Calculated properties

r2SCAN gives Sr₂PtAu₃Zn₄ (P4̄m2, no. 115) a ρλ figure of merit along the worst transport axis of 29.9 ×10⁻¹⁶ Ω m².
r2SCAN gives Zr2Ta4Zn3C3 (C2/c) a C 2p PDOS per atom integrated over occupied states of 3.3 and a centroid of the occupied C 2p PDOS (E_F = 0) of -4.49 eV.